Q: What does r2SCAN give for BiW$_{2}$Se$_{2}$S$_{2}$BrCl$_{2}$ (P1)?
A: The formation energy is -0.85 eV per atom.

Task: estimate the HSE06 result for AgHgF$_{3}$ (R3c).
Answer: theoretical E$_{g}$ 1.65 eV